crystal & symmetry & method & total-energy difference E − E(ordered Imma) [meV atom⁻¹] \\
\hline
Pb$_{3}$CdTe$_{4}$ & No. 123 & DFT (LDA) & 5.412 \\